Computed values

Crystal & Symmetry & Case & Method & Remark & Result \\
\hline
U2N2Te & I4/mmm & C substituting for N, 1 in 10 & LDA & doubtful: it includes the strain energy of another functional's geometry & substitution energy 3.02 eV \\
GdSF (gadolinium fluorosulfide) & P4/nmm, tetragonal & neutral missing Gd atom, relative to the pure elements, supercell of 24 atoms & r2SCAN & - & defect formation energy 10.39 eV \\
LuSc$_3$C$_3$ & Cc, monoclinic & - & HSE06 & - & density 5.870 g/cm³; mean distance to the nearest neighbour 2.245 Å; lattice constant a 7.312 Å; lattice constant b 10.31 Å; lattice constant c 6.348 Å; β of the conventional cell 125.1 ° \\
Nb6Mo5Al & C2/m & neutral Nb vacancy (next to 1 Al, 7 Mo and 6 Nb), 24-atom cell & r2SCAN & - & mean outward shift of the defect site's first shell of neighbours -0.020 Å; largest shift of a host atom 0.088 Å \\
Sn$_2$Ge$_6$Se$_7$Te & Cm, monoclinic & substitutional In impurity at the Ge site (site 1 of 5), 1/12 substitution & HSE06 & - & calculated widest gap near the Fermi level 0.614 eV; calculated gap between filled and empty levels 0.000 eV \\
Rb$_2$SeBr$_4$ & I4/mmm, tetragonal & - & B3PW91 & - & calculated widest gap near the Fermi level 3.404 eV; calculated gap between filled and empty levels 3.404 eV \\
CoCu$_2$Al$_4$ & Cm, monoclinic & - & PBEsol & - & lowest optical phonon at the zone centre (negative if imaginary) 87.13 cm⁻¹ \\
CoTeI & Pmmn, orthorhombic & 2D sheet, 2L & HSE06 & - & density of states within about 0.2 eV of the Fermi level 0.221 states/eV per atom \\